{"compound": "cubic antiperovskite Mg3NSb", "system": "(001) plane strained biaxially by +0.8%", "method": "SevenNet-0 (machine-learned potential)", "energy relative to the unstrained structure [meV per atom]": 0.777, "⟨σ∥⟩ (tension positive) [GPa]": 0.918}
{"compound": "AlSc2N3", "space_group": "I4/mmm", "system": "uniaxially strained by +2.25% along [001], zero transverse strain", "method": "GGA-PBEsol", "energy relative to the unstrained structure [meV per atom]": 5.873, "stress along the uniaxial loading direction (positive for tension) [GPa]": 7.978}
{"compound": "W2SeS2Te", "space_group": "Cm", "system": "uniaxial [001] strain of -0.5%", "method": "r2SCAN+rVV10", "energy relative to the unstrained structure [meV per atom]": 0.314, "stress along the uniaxial loading direction (positive for tension) [GPa]": -0.975}
{"compound": "CoMnZrGe", "space_group": "F-43m", "system": "+3% biaxial strain in (001), no Poisson relaxation", "method": "SevenNet-0 (machine-learned potential)", "energy relative to the unstrained structure [meV per atom]": 17.77, "⟨σ∥⟩ (tension positive) [GPa]": 6.138}
{"compound": "Al2GaBP4", "space_group": "P3m1", "system": "(0001) plane strained biaxially by +1%", "method": "r²SCAN", "energy relative to the unstrained structure [meV per atom]": 2.378, "⟨σ∥⟩ (tension positive) [GPa]": 2.090}
{"compound": "InGaAl2P4", "space_group": "P-42m", "system": "+1.6% uniaxial strain along [001]", "method": "GFN1-xTB (tight binding)", "energy relative to the unstrained structure [meV per atom]": 1.085, "stress along the uniaxial loading direction (positive for tension) [GPa]": 0.981}
{"compound": "SiSn", "space_group": "P6_3mc", "system": "(0001) plane strained biaxially by +1%", "method": "r²SCAN", "energy relative to the unstrained structure [meV per atom]": 2.526, "⟨σ∥⟩ (tension positive) [GPa]": 1.461}
{"compound": "PdRb2F3Cl", "space_group": "Amm2", "system": "[001], [010] shear strain component = +2.25%", "method": "GGA-PBEsol", "energy relative to the unstrained structure [meV per atom]": 0.452, "σ_shear [GPa]": 0.289}
{"compound": "Si3Ge2Sn", "space_group": "I-4m2", "system": "-3.6% uniaxial strain along [001]", "method": "PET-MAD-S 1.6 (machine-learned potential)", "energy relative to the unstrained structure [meV per atom]": 7.388, "stress along the uniaxial loading direction (positive for tension) [GPa]": -2.770}
{"compound": "GaInMn6C2", "space_group": "Fm-3m", "system": "uniaxially strained by +2% along [001], zero transverse strain", "method": "PET-OMat-S (machine-learned potential)", "energy relative to the unstrained structure [meV per atom]": 3.168, "stress along the uniaxial loading direction (positive for tension) [GPa]": 4.046}
{"compound": "Ga4TeSeS2", "space_group": "Cm", "system": "(100) plane strained biaxially by +1%", "method": "PET-OMAD-S+D3(BJ) (machine-learned potential)", "energy relative to the unstrained structure [meV per atom]": 1.634, "⟨σ∥⟩ (tension positive) [GPa]": 1.106}
{"compound": "NiRh2ScB", "space_group": "P4/mmm", "system": "+3% biaxial strain in (110), no Poisson relaxation", "method": "MACE-MPA-0 (machine-learned potential)", "energy relative to the unstrained structure [meV per atom]": 26.38, "⟨σ∥⟩ (tension positive) [GPa]": 9.870}
{"compound": "MgSe", "space_group": "R3m", "system": "uniaxial [1-100] strain of +1%", "method": "PBEsol+D3(BJ)", "energy relative to the unstrained structure [meV per atom]": 0.320, "stress along the uniaxial loading direction (positive for tension) [GPa]": 0.395}
{"compound": "orthorhombic ZnGeN2", "system": "uniaxial [100] strain of -1%", "method": "r²SCAN", "energy relative to the unstrained structure [meV per atom]": 0.975, "stress along the uniaxial loading direction (positive for tension) [GPa]": -2.747}
{"compound": "MoN2", "space_group": "P-6m2", "system": "(0001) plane strained biaxially by -2%", "method": "rVV10", "energy relative to the unstrained structure [meV per atom]": 15.53, "⟨σ∥⟩ (tension positive) [GPa]": -12.88}
{"compound": "TlK2CsCl4", "space_group": "P2/m", "system": "(001) plane strained biaxially by +2.4%", "method": "GGA-PBEsol", "energy relative to the unstrained structure [meV per atom]": 2.424, "⟨σ∥⟩ (tension positive) [GPa]": 0.479}
{"compound": "SiGe", "space_group": "P3m1", "system": "+4.5% biaxial strain in the (0001) plane", "method": "rVV10+SOC", "energy relative to the unstrained structure [meV per atom]": 44.45, "⟨σ∥⟩ (tension positive) [GPa]": 6.447}
{"compound": "TlLiCs2Cl6", "space_group": "Fm-3m", "system": "+1.5% biaxial strain in (001), no Poisson relaxation", "method": "SevenNet-l3i5 (machine-learned potential)", "energy relative to the unstrained structure [meV per atom]": 1.665, "⟨σ∥⟩ (tension positive) [GPa]": 0.567}
{"compound": "AlCdSbSe", "space_group": "R3m", "system": "-3% biaxial strain in (0001), no Poisson relaxation", "method": "MACE-MPA-0+D3(BJ) (machine-learned potential)", "energy relative to the unstrained structure [meV per atom]": 19.61, "⟨σ∥⟩ (tension positive) [GPa]": -3.997}
{"compound": "SnNa2TeO6", "space_group": "R3", "system": "uniaxial [0001] strain of -2%", "method": "r²SCAN", "energy relative to the unstrained structure [meV per atom]": 1.440, "stress along the uniaxial loading direction (positive for tension) [GPa]": -1.799}
{"compound": "InSbSe3", "space_group": "Cmc2_1", "system": "uniaxial [100] strain of +3%", "method": "r2SCAN+D3(BJ)", "energy relative to the unstrained structure [meV per atom]": 5.011, "stress along the uniaxial loading direction (positive for tension) [GPa]": 1.960}
{"compound": "WSSe", "space_group": "R3m", "system": "(0001) plane strained biaxially by +0.5%", "method": "GFN1-xTB (tight binding)", "remark": "doubtful: it relaxed to a cell whose proportions differ from the given one's by over 8%", "energy relative to the unstrained structure [meV per atom]": 0.616, "⟨σ∥⟩ (tension positive) [GPa]": 1.097}
{"compound": "SnPb3S4", "space_group": "C2/m", "system": "(001) plane strained biaxially by -0.75%", "method": "r²SCAN", "energy relative to the unstrained structure [meV per atom]": 1.035, "⟨σ∥⟩ (tension positive) [GPa]": -0.851}
{"compound": "RhAgCs2Cl6", "space_group": "P-3m1", "system": "(10-10) plane strained biaxially by +1%", "method": "PET-OMAD-S (machine-learned potential)", "energy relative to the unstrained structure [meV per atom]": 0.357, "⟨σ∥⟩ (tension positive) [GPa]": 0.201}